Calculations on a neutral Ni-on-Ir antisite (next to 9 Ir and 3 Ni) in NiIr<sub>3</sub> in P-6m2, no. 187 (36-atom cell, Ir-rich) with r2SCAN yield an E<sub>f</sub> of -0.29 eV.

Calculations on a neutral Ga vacancy in Sc4AuZnGa2 in R-3m (32-atom cell, from the pure elements) with PET-OMAD-S (machine-learned potential) yield an E<sub>f</sub> of 1.90 eV.